First-principles data

orthorhombic Bi2O2S [Pnnm, no. 58], (010) facet
functional: r2SCAN
remark: may be polar
surface energy γ: 1.3 J/m²

orthorhombic NaAgTe [Cmcm, no. 63], without spin polarization
functional: r2SCAN+rVV10
enthalpy of formation: -0.5 eV/atom

hexagonal Ir2Sn3 [P6_3/mmc, no. 194], (10-10) facet
functional: r2SCAN
surface energy γ: 1.1 J/m²

tetragonal BaSr3Hf4O12 [P4/mmm, no. 123], (100) facet
functional: r2SCAN
surface energy γ: 1.2 J/m²

orthorhombic Cu2GeSe3, (010) facet
functional: RPBE
remark: on (010), next to Ge and Se
final-state energy E_FS for O2 dissociation (adjacent fragments, RPBE): -0.64 eV

triclinic Tl2SiS3 [P-1, no. 2]
functional: r2SCAN+rVV10
self-trapped hole (STH) level above E_v: 0.73 eV
stabilisation energy of the self-trapped hole relative to the delocalised hole: 0.056 eV

tetragonal CsNiAs [P4/nmm, no. 129], (001) facet
functional: r2SCAN+rVV10
work function φ: 2.2 eV

tetragonal Mn4Ni15Ga [P4/mmm, no. 123], interstitial P (P_i)
functional: r2SCAN
remark: with the framework broken
interstitial phosphorus binding energy: -0.15 eV

YZrGa3 [Cmmm]
functional: r2SCAN
incompressibility: 83 GPa

orthorhombic TiFeGe2 [Pbam, no. 55]
functional: r2SCAN
Wulff shape elongation: 1.04
Wulff shape flatness: 1.038
surface area fraction of the dominant form on the equilibrium crystal shape: 25 %
mean specific surface energy of the Wulff polyhedron: 1.41 J/m²
formation energy ΔE_f for a 5 nm crystallite: -0.194 eV/atom
degree of sphericity of the equilibrium crystal habit: 0.95

monoclinic BiO2 [C2/c, no. 15]
functional: the study of doping limits (r2SCAN, against HSE06's band edges)
n-type Fermi-level pinning position below the conduction band edge: -0.23 eV
E_pin(p-type) − E_VBM: 0.84 eV

wurtzite-derived Mg2PN3
functional: HSE06
theoretical lowest direct bandgap: 5.80 eV

tetragonal Sc4SbTe4 [I4/m, no. 87]
functional: r2SCAN+rVV10
G-modulus: 36 GPa
Young modulus: 88 GPa

tetragonal Hg3ZnTe4 [I-42m, no. 121]
functional: HSE06
theoretical lowest direct bandgap: 0.47 eV
theoretical SOC-corrected band gap: 0.16 eV

CsCl-type ScPd
functional: r2SCAN
theoretical E_g: 0.0 eV
expt.: band gap 0 eV (CsCl type, a metal, no gap)

monoclinic SnV4O12 [C2, no. 5]
functional: r2SCAN+U
net magnetization: 0.0 Bohr magnetons per atom

cubic Cd24ZnBe7Se32 [P-43m, no. 215]
functional: r2SCAN+rVV10
theoretical E_g: 1.6 eV

orthorhombic W15PtC16 [Fmm2, no. 42]
functional: r2SCAN
enthalpy of formation: -0.1 eV/atom

chalcopyrite-type CuPN2
functional: rev-vdW-DF2
atomic volume: 10 Å³ per atom

rhombohedral Pt11SiS24 [R-3, no. 148]
functional: rev-vdW-DF2
enthalpy of formation: -0.4 eV/atom

trigonal Ti2W [P-3m1, no. 164]
functional: r2SCAN
E_surf for the lowest-energy termination of the most easily formed face: 2.10 J/m²
work function ϕ of the energetically favoured termination of the easiest-to-form crystal face: 4.26 eV

triclinic Ag7CuGa8Te8S8 [P1, no. 1]
functional: HSEsol
enthalpy of formation: -0.5 eV/atom

monoclinic Al72O71N24Se [Cm, no. 8]
functional: HSE06
theoretical E_g: 4.4 eV

cubic Ti6Ni16Ge7 [Fm-3m, no. 225], (110) facet, without spin polarization
functional: r2SCAN
surface energy γ: 1.9 J/m²